Simulation summary

Ta$_3$Mo$_3$ZnGe (space group R3, rhombohedral) was studied in PET-OMAD-S (machine-learned potential), where its enthalpy of formation equals -0.14 eV/atom. In2Si2O7 (space group C2/m) (+2.4% uniaxial strain along [100], other dimensions held) was studied in GLLB-SC, where its calculated direct band gap equals 5.362 eV.